At the HSE level, interstitial Cu near the interface of amorphous Al2O3 on amorphous InGaZnO4 (1.2 Å into the amorphous InGaZnO4 from interface 1, bonded to 4 O at charge +3, bonded to 3 O at charge +1) (remark: one site in one model; the glass itself may hold the carrier; includes rebonding) shows a vertical level above valence band of amorphous InGaZnO4 (charge +1 to +2) of 0.44 eV, a relaxation energy after the vertical transition (charge +1 to +2) of 1.59 eV and a mass-weighted displacement ΔQ between the charge states (+2/+1) of 6.9 amu^½ Å.
At the r²SCAN level, interstitial C in WN (space group Pm-3m) (most stable site, C next to 6 W) (remark: rough, from a coarse k-mesh) shows a relaxation volume of 4.1 Å³.